{"compound": "isolated neutral Rh–Tl atom pair", "system": "lowest state found, positive when the dipole vector (− to +) points toward Tl", "method": "scalar-relativistic r²SCAN", "dipole moment (0.9 Å apart) [D]": 1.58, "dipole moment (1 Å apart) [D]": -1.12, "dipole moment (1.1 Å apart) [D]": -1.16, "dipole moment (1.2 Å apart) [D]": -0.83, "dipole moment (1.3 Å apart) [D]": 0.89, "dipole moment (1.4 Å apart) [D]": 0.68}
{"compound": "amorphous In-Ga oxide (In:Ga = 1:1)", "system": "In atom (with a share of the trapped electrons; neighbours O at 2.08, 2.14, 2.19 and 2.21 Å; nearest metal In at 2.93 Å; 2.53 Å from the defect) at interstitial H (charge -1; as a hydroxyl; nearest metals Ga at 2.3 Å, In at 2.5 Å, In at 2.7 Å, In at 2.7 Å and In at 2.9 Å)", "method": "LAK on r²SCAN geometries", "remark": "such values missed their lab check, which had only other elements; a learned potential made the glass; metals trap two of the electrons, and in HSE06 such forms are almost never as stable as charge +1", "quadrupole coupling C_Q of ¹¹⁵In [MHz]": 251, "field-gradient asymmetry η": 0.10}
{"compound": "Nd-doped wurtzite AlN with Nd on 25% of cation sites", "system": "stress-free, Al36Nd12N48 SQS supercell, one configuration, monodomain", "method": "LDA", "remark": "not checked against measurements", "elastic constant C11 [GPa]": 258, "elastic constant C12 [GPa]": 125, "elastic constant C13 [GPa]": 111, "elastic constant C33 [GPa]": 270, "elastic constant C44 [GPa]": 69}
{"compound": "the gas-phase dissociation 4-NCC6H4NH2⁻ → C7H4N⁻ (SMILES N#Cc1cc[c]cc1) + NH2", "system": "parent molecule: 4-aminobenzonitrile", "method": "ωB97M-V//ωB97X-D3(BJ)", "remark": "not checked against measurements; more diffuse functions might bind the anion more; the ion is at best metastable; a dipole-bound anion wouldn't show in this basis", "dissociation energy at 0 K [eV]": 2.53}
{"compound": "gas-phase reaction SnCl2(OH)2 → SnCl2(OH) + OH", "method": "a collision-limit estimate on r²SCAN-D4//PBE0-D3(BJ)", "remark": "not checked against measurements", "log10 of an upper bound on the high-pressure rate constant in s⁻¹ (200 °C)": -19.6, "log10 of an upper bound on the high-pressure rate constant in s⁻¹ (300 °C)": -13.0, "log10 of an upper bound on the high-pressure rate constant in s⁻¹ (400 °C)": -8.4}
{"compound": "Ni3Sn-type La3Al", "space_group": "P63/mmc", "system": "r2SCAN structure", "method": "LAK", "product ρλ of resistivity and mean free path (constant mean free path, along a) [×10⁻¹⁶ Ω m²]": 13.1, "product ρλ of resistivity and mean free path (constant mean free path, along c) [×10⁻¹⁶ Ω m²]": 21.2, "product ρλ of resistivity and mean free path (constant mean free path, from the conductivity's mean over directions) [×10⁻¹⁶ Ω m²]": 15.0}
{"compound": "gas-phase dissociation EtNH2 → NHEt + H", "system": "parent molecule: ethylamine", "method": "CCSD(T)//ωB97X-D3(BJ)", "remark": "not checked against measurements", "bond dissociation energy at 0 K [eV]": 4.21}
{"compound": "amorphous In-Zn-O with In:Zn = 1:2", "system": "O atom (bonded to 4 Zn at 1.92 to 2.03 Å), pristine structure from quench run 1", "method": "r²SCAN with semicore states", "remark": "such values missed their lab check; a learned potential made the glass", "quadrupole coupling C_Q of ¹⁷O [MHz]": -1.08}